Computed values

Crystal, Symmetry, System, Theory, Result
Zr5Zn4Al, P4/mmm, -, DFT (r2SCAN), ΔE_f -0.34 eV atom⁻¹
rhombohedral InScS2, No. 160, pressurized to 3 GPa, vdW-DF2, atomic volume 23.5 Å³/atom